DFT results

formula, space group, functional, result
C5H2N3Cl, P1, r2SCAN+D4, energy relative to competing phases 519 meV atom⁻¹
BaAu2O4, I41/a, DFT-PBE, energy relative to competing phases -217 meV atom⁻¹
tetragonal Na5La3O7, I-4m2, r2SCAN+rVV10, energy relative to competing phases 9 meV atom⁻¹
triclinic Li4Ca3Si2N6, P-1, DFT (r2SCAN), energy relative to competing phases 13 meV atom⁻¹
monoclinic Sr2MgWO6, P2_1/c, DFT (r2SCAN), energy relative to competing phases -55 meV atom⁻¹
monoclinic LuSc3O6, C2/c, DFT-PBE, energy relative to competing phases 81 meV atom⁻¹
Mn3IrC, Pm-3m, DFT (r2SCAN), energy relative to competing phases 133 meV atom⁻¹; density of states at the Fermi energy 0.48 per eV per atom
tetragonal Li2BaSnS4, I-42m, DFT (r2SCAN), energy relative to competing phases -38 meV atom⁻¹
monoclinic Li4CuCl5, P2/m, DFT (r2SCAN), energy relative to competing phases 24 meV atom⁻¹
Cs2HgCl4, Ama2, r2SCAN+rVV10, energy relative to competing phases 40 meV atom⁻¹
ThMnCuGe2, P42/mmc, DFT (r2SCAN), energy relative to competing phases 9 meV atom⁻¹; density of states at the Fermi energy 0.29 per eV per atom
monoclinic Ba3Fe4MoO12, C2, r2SCAN+U, energy relative to competing phases 23 meV atom⁻¹
monoclinic Bi2PtO2Br4, C2/m, r2SCAN+rVV10, energy relative to competing phases 39 meV atom⁻¹
monoclinic KCuCoO3, C2/c, DFT (r2SCAN), energy relative to competing phases 95 meV atom⁻¹
monoclinic KB3O5, P2_1/c, r2SCAN+rVV10, energy relative to competing phases 26 meV atom⁻¹
rhombohedral AlSiSe, R-3m, r2SCAN+rVV10, energy relative to competing phases -18 meV atom⁻¹
cubic KAgNiF6, F-43m, DFT (r2SCAN), energy relative to competing phases 50 meV atom⁻¹
KBS2O8, P1, DFT (r2SCAN), energy relative to competing phases 50 meV atom⁻¹
tetragonal HgAu2S2, P4_12_12, r2SCAN+rVV10, energy relative to competing phases -5 meV atom⁻¹
Y2Mg7S10, P-1, hybrid DFT (HSE06), energy relative to competing phases 37 meV atom⁻¹